{"compound": "Cu_In with added H near the a-HfO2/a-In2O3 interface", "system": "at a depth of 3.2 Å in amorphous In2O3 from interface 1", "method": "HSE06 hybrid DFT", "remark": "one site in one model; a metastable level; the glass itself may hold the carrier; its depth differs with its charge; not checked against measurements", "transition level above valence band of amorphous In2O3 (+1/0) [eV]": 1.23}